Simulation summary

r2SCAN gives the Co-Ni-Pt compound Co4NiPt (space group Pmn21, No. 31) (superlattice, 2/2 stacking) (remark: doubtful: it includes the strain energy of another functional's geometry) a formation enthalpy of -0.06 eV per atom.
rMS-RPBEl gives the Y-Sn compound YSn (space group Cmcm, No. 63) (remark: doubtful: it includes the strain energy of another functional's geometry) a formation enthalpy of -0.85 eV per atom.
In experiments on BaO2 (I4/mmm), a = 3.816, c = 6.851 Å (C11, tetragonal) and the density is 5.43 g/cm³ (tetragonal). HSE06 gives tetragonal BaO2 (space group I4/mmm, No. 139) a unit-cell edge length a of 3.805 Å, a c-axis length of 6.857 Å, a crystallographic density D_x of 5.665 g/cm^3, a mean distance to the closest neighbouring atom of 1.877 Å and an average distance from Ba to its 10 nearest neighbors of 2.770 Å.
MACE-MPA-0 (machine-learned potential) gives La2FeRuGe2 (space group P-4m2) (1 + 1 superlattice) a formation enthalpy of -0.58 eV per atom.